How well do first-principles methods describe τ-Ni20Al3B6?

Lattice constant a. Calculations give 10.46 Å with GGA-PBE. Experiment gives 10.48 Å (τ, cF116).